Computed values

When Na5TbMo4O16 [I41/a, no. 88] is calculated with r²SCAN, the electron mass m* in the basal (ab) plane is 4.0 m₀ and the electron effective mass along the c axis is 7.6 m₀.

When Ba3La2YTe6 [C2/m, no. 12] is calculated with r2SCAN+rVV10, the nearest-neighbour Y–Te distance is 3.14 Å, the nearest-neighbour La–Te distance is 3.25 Å and the nearest-neighbour Ba–Te distance is 3.41 Å.

When InBi4 [C2/m, no. 12] is calculated with r2SCAN+rVV10, the centroid of the occupied Bi 6p PDOS (E_F = 0) is -2.70 eV.

When vanadium(III) sulfate [C2/c, no. 15] is calculated with HSE06, the calculated band-gap energy is 3.0 eV.

We ran r2SCAN+rVV10 on K2OsO2Br4 [I4/mmm, no. 139] and found that its electron mass m* in the basal (ab) plane is 0.69 m₀ and its electron effective mass along the c axis is 16 m₀.

When Cs2BaCdCl6 [Fm-3m, no. 225] is calculated with r2SCAN+rVV10 shifted to the HSE06 gap, the n(0) is 1.67, the optical permittivity ε_opt is 2.80, the index of refraction n for 589 nm light is 1.70, the V-number is 43, the threshold energy for direct absorption of 1 per micrometer is 6.22 eV and the calculated absorption onset energy minus bandgap is 0.44 eV.

We ran r²SCAN on Sr2Mg3 [Fdd2] and found that its Drude plasma energy ħΩ_p is 3.27 eV, its square root of the mean-square Fermi velocity is 4.35 ×10⁵ m/s, its ρλ is 21.9 ×10⁻¹⁶ Ω m², its minimum plasma energy ħω_p is 2.71 eV, its Drude plasma energy (maximum over directions) is 3.59 eV and its ρ_0λ along the best axis is 18.8 ×10⁻¹⁶ Ω m².

We ran r²SCAN on Ba2Pt4ZnIn3 [P-4m2] and found that its absorptive part of the interband relative permittivity at 0.5 eV is 57, its absorptive part of the interband relative permittivity at 0.75 eV is 40, its absorptive part of the interband relative permittivity at 1 eV is 33, its absorptive part of the interband relative permittivity at 1.25 eV is 26, its absorptive part of the interband relative permittivity at 1.5 eV is 19 and its absorptive part of the interband relative permittivity at 2 eV is 12.

When Mn3TeO8 [P1, no. 1] is calculated with r2SCAN+U, the electron effective mass along a direction 6° from [1−10] is 1.5 m₀, the electron effective mass along a direction 10° from [11−1] is 3.1 m₀ and the electron effective mass along a direction 10° from [111] is 30 m₀.

We ran r²SCAN on Ta3V8Sn [P3m1, no. 156] and found that its NN V–V separation is 2.47 Å, its nearest-neighbour Ta–V distance is 2.89 Å and its nearest-neighbour V–Sn distance is 2.96 Å.

We ran r2SCAN+U on SrLaCrSnO6 [Pc] and found that its K_0 is 173 GPa.

We ran r2SCAN+rVV10 shifted to the HSE06 gap on Tl3La2CeTe6 [C2/m, no. 12] and found that its calculated absorption onset energy minus bandgap is 1.58 eV, its threshold energy for direct absorption of 10 per micrometer is 3.51 eV, its direct optical absorption coefficient α at λ = 589 nm is 0.00 per μm and its ideal PCE at 0.5 μm absorber thickness (direct transitions only) is 4.4 %.

We ran r2SCAN+rVV10 on C16H14AuI3N2S4 [P21/m] and found that its nearest-neighbour H–C distance is 1.08 Å, its nearest-neighbour N–C distance is 1.35 Å, its NN C–C separation is 1.39 Å, its nearest-neighbour C–S distance is 1.69 Å, its nearest-neighbour Au–S distance is 2.31 Å and its nearest-neighbour H–I distance is 2.85 Å.

When HfNi2Si2 [P4/nmm, no. 129] is calculated with r²SCAN, the K_0 is 192 GPa.

When MgZn2Al [P4/mmm, no. 123] is calculated with r²SCAN, the unscreened Drude plasma frequency ħω_p is 9.65 eV, the smallest principal value of unscreened ħω_p is 9.34 eV, the lowest plasmon excitation energy is 13.07 eV, the −ε_1/ε_2 at 633 nm is 1.1, the solar absorptance α_s (opaque) is 14 % and the visible light transmittance of a 10 nm film is 11 %.

When HfCo2Ga5 [I4/mmm] is calculated with r²SCAN, the total DOS at the Fermi energy calculated with SOC is 0.35 per eV per atom.

We ran r²SCAN on CoAl12 [Im-3] and found that its zz component of the Co electric-field-gradient tensor in its principal axis system is 0.00 ×10²¹ V/m², its zz component of the Al electric-field-gradient tensor in its principal axis system is 0.70 ×10²¹ V/m², its electric field gradient asymmetry η at the aluminum nucleus is 0.16, its magnitude of C_Q(Al) is 2.49 MHz and its highest Al NQR frequency is 0.742 MHz.

When RhPtSn2 [P-3m1] is calculated with r²SCAN, the G-modulus is 50.7 GPa, the modulus of elasticity is 137 GPa, the Poisson's ratio (μ) is 0.35, the crystallographic density D_x is 11.3 g/cm³, the inverse volume compressibility is 147 GPa and the universal anisotropy index (5G_V/G_R + K_V/K_R − 6) is 2.0.

We ran r2SCAN+rVV10 on AgMgIn2Te4 [Fmm2, no. 42] and found that its unscreened Drude plasma frequency ħω_p is 2.80 eV, its smallest principal value of unscreened ħω_p is 1.06 eV, its lowest plasmon excitation energy is 1.42 eV, its interband absorption edge is 1.50 eV, its transparency bandwidth above the plasmon resonance is 0.08 eV and its solar absorptance α_s (opaque) is 69 %.

When LiAg2BrCl2 [Cmc21] is calculated with r2SCAN+rVV10, the calculated direct gap E_g^dir is 2.37 eV.

When Ti4AlSnC2 [P-6m2, no. 187] is calculated with r²SCAN, the unscreened Drude plasma frequency ħω_p is 3.80 eV, the smallest principal value of unscreened ħω_p is 2.67 eV, the lowest plasmon excitation energy is 16.40 eV, the solar absorptance α_s (opaque) is 48 %, the visible light transmittance of a 10 nm film is 27 % and the hyperbolic bandwidth is 0.00 eV.

We ran r²SCAN on ScMgPt2Al2 [P-3m1, no. 164] and found that its color coordinate L* is 77, its CIE a* is 3, its CIELAB b* is 8 and its metric chroma C*_ab is 9.

When V2MnRh3 [Cmmm, no. 65] is calculated with r²SCAN, the electronic density of states at the Fermi level N(E_F) is 0.64 per eV per atom.

When CsPd2F5 [Imma, no. 74] is calculated with r²SCAN, the m_e* is 4.80 m₀.